Ga3Al2BAs6 [P3m1], v(As)× defect (site 2 of 6), 48-atom simulation cell by r2SCAN (remark: doubtful: the moment doesn't fit the electron count, so bands are partly filled on this k-mesh) => total spin moment ms of the cell 0.778 μ_B, largest single-site spin moment (m_max) 0.058 μ_B